First-principles data

| formula | symmetry | method | compression modulus [GPa] |
|---|---|---|---|
| InGe2Sb | No. 122 | PBEsol | 49 |